DFT results

[PET-OMat-S (machine-learned potential)] Sn₂Ni₃PdSi₂ (No. 6): formation energy = -0.36 eV/atom